Computed values

Y$_{6}$WO$_{12}$ (yttrium tungsten oxide) in No. 148 (+3% biaxial (11$\bar{2}$0) strain at constant perpendicular cell length) was studied in DFT (r2SCAN), where its energy relative to the unstrained structure equals 24.89 meV atom⁻¹ and its ⟨σ$_{∥}$⟩ (tension positive) equals 9.091 GPa.
Within HSE06+D3(BJ), AgAuS$_{2}$ (silver gold sulfide) in No. 12 (ε_[100] = -1%, uniaxial) is found to have an energy relative to the unstrained structure of 0.183 meV atom⁻¹ and an axial stress under uniaxial loading (tensile positive) of -0.287 GPa.
Na2ZrCl6 in I4/m was studied in DFT (r2SCAN) (remark: doubtful), where its direction-averaged hole mass m$_{h}$ (harmonic mean) equals 2.368 m₀.
Within DFT (PBEsol), SrCa$_{3}$Mg$_{2}$Se$_{6}$ (strontium calcium magnesium selenide) in No. 5 is found to have a theoretical energy gap of 2.14 eV.
Within r2SCAN+D3(BJ), TiZr$_{2}$Se$_{3}$S$_{3}$ in No. 1 is found to have a density of 4.509 g/cc, a mean NN distance of 2.512 Å, a cell parameter a of 6.000 Å, a lattice parameter b of 6.309 Å, a unit-cell edge length c of 6.318 Å and a mean bond length between the Ti site and its 6 nearest neighbours of 2.512 Å.
Within hybrid DFT (HSE06), ordered Si$_{0.25}$Ge$_{0.75}$O$_{2}$ in No. 1 (remark: doubtful: two programs disagree under PBEsol) is found to have a mean NN distance of 1.686 Å, an average bond length from Ge to its 4 closest atoms of 1.736 Å and an average bond length from Si to its 4 closest atoms of 1.618 Å.
GaAl$_{2}$As$_{2}$Sb in No. 6 was studied in DFT (r2SCAN), where its theoretical energy gap equals 1.13 eV.
Within DFT (r2SCAN), B$_{4}$P$_{2}$AsSb in No. 115 (ε_[001] = -1.5%, uniaxial) is found to have a volume per atom of 13.5 A^3/atom.